Computed values

gas-phase reaction HfCl(NMe2)3 → HfCl(NMe2)2 + NMe2 by a collision-limit estimate on CCSD(T)//PBE0-D3(BJ) (remark: not checked against measurements) -> upper-limit estimate of log10(k_∞ / s⁻¹) at T = 200 °C -24.8, upper-limit estimate of log10(k_∞ / s⁻¹) at T = 300 °C -17.0, upper-limit estimate of log10(k_∞ / s⁻¹) at T = 400 °C -11.4
gas-phase reaction GeMe3(NMe2) → GeMe2(NMe2) + Me by a collision-limit estimate on ωB97M-V//PBE0-D3(BJ) (remark: not checked against measurements) -> upper-limit estimate of log10(k_∞ / s⁻¹) at T = 200 °C -17.1, upper-limit estimate of log10(k_∞ / s⁻¹) at T = 300 °C -10.9, upper-limit estimate of log10(k_∞ / s⁻¹) at T = 400 °C -6.5